[PBE+rVV10L] triclinic tungsten molybdenum selenide (WMoSe4) (space group P-1, triclinic), Sb_{Mo}, 1 out of 4 (remark: doubtful): total spin moment per cell = 0.955 Bohr magnetons
[HSE06 hybrid DFT] trigonal CdZn5STe5 (space group P3m1, trigonal), In_{Cd}, 1 out of 4: theoretical gap between the highest occupied and lowest unoccupied levels = 0.000 eV
[DFT (PBEsol)] cubic sodium silver oxide (NaAgO) (space group F-43m, cubic), (110)-oriented surface, film 5.9 angstroms in thickness: theoretical minimum vertical band gap = 0.400 eV
[r2SCAN+D3(BJ)] trigonal ZrSSe (space group P3m1, trigonal), 2D slab, 5-layer: cleavage energy = 0.36 J/m^2
[r2SCAN meta-GGA] ZnGeN2 (space group R3m): enthalpy of formation = -0.13 eV per atom
[DFT (PBEsol)] cubic SiGe7 (space group P-43m, cubic): enthalpy of formation = 0.01 eV per atom
[MACE-MPA-0 (machine-learned potential)] orthorhombic intermetallic Fe3CoPdNi (010) (space group Amm2, orthorhombic), film 5.6 angstroms in thickness: specific surface energy = 1.99 J/m^2
[DFT (PBEsol)] hexagonal magnesium palladium oxide (Mg2Pd3O8) (space group P63mc, hexagonal), Cu_{Pd}, 1 out of 6 (remark: doubtful): total spin moment per cell = 0.999 Bohr magnetons, maximum local spin moment = 0.291 Bohr magnetons